Simulation summary

- fourth transition state in the aqueous oxidation of the Ge-Si bond of Ge(OH)3-SiH3 (a cluster model of SiGe) by H2O2 with HCl, 3 further explicit waters, etchant at 1 mol/L, its parts already together, multistep oxidation; at this point: Ge-O forms, O-O breaks and 2 H transfers: B3LYP-D4/C-PCM Ge-Si bond distance (bond to the leaving group) 4.719 Å, unsigned wavenumber of the imaginary mode 453 1/cm, germanium–oxygen separation along the forming bond 2.261 Å, angle between the incoming and leaving groups at the reaction center 17 deg